When SnMo3S8 [P-6m2] is calculated with GFN1-xTB (tight binding) (remark: doubtful: it relaxed to a cell whose proportions differ from the given one's by over 8%), the C33 is 99.02 GPa, the C44 is 2.05 GPa and the ν_VRH is 0.355. Measurements on unstrained NiS (nickel arsenide structure, P63/mmc) find an ordered moment of 1.7 μB (for Ni, low-temperature antiferromagnetic phase). When NiS (nickel(II) sulfide) [P42/mmc] (on the lattice of PtS) is calculated with PBEsol, the C33 is 141.3 GPa, the C44 is 27.59 GPa, the maximum site-projected spin moment is 0.000 Bohr magnetons, the ν_VRH is 0.222, the longitudinal acoustic velocity (polycrystalline average) is 4.580 km s⁻¹ and the transverse elastic wave velocity in the polycrystal is 2.738 km s⁻¹. We ran PBE+D3(BJ) on ReSTe [P63mc] and found that its C33 is 70.33 GPa and its C44 is 21.79 GPa. Measurements on CdS (P63mc) find a C33 of 93.6 GPa, a C44 of 14.3 GPa (wurtzite, single crystal, isothermal, static bending and torsion), a Poisson's ratio of 0.38 (hexagonal, 293 K, polycrystal average from single-crystal data), a longitudinal speed of sound of 4.5 km/s (single crystal, 300 K, piezoelectrically active mode), a transverse speed of sound of 1800 m/s, or 1.8 km/s (hexagonal, point group 6mm, single crystal, shear mode) and a Debye temperature of 219 K. We ran PBE+rVV10L on wurtzite cadmium sulfide [P63mc] and found that its C33 is 88.88 GPa, its C44 is 13.87 GPa, its ν_VRH is 0.372, its longitudinal acoustic velocity (polycrystalline average) is 4.098 km s⁻¹, its transverse elastic wave velocity in the polycrystal is 1.852 km s⁻¹ and its θD^el is 210.8 K.